Simulation summary

Q: What does r²SCAN give for monoclinic FeNi₃Ge₄ (space group Pm, No. 6)?
A: The shear modulus is 64 GPa and the E-modulus is 165 GPa.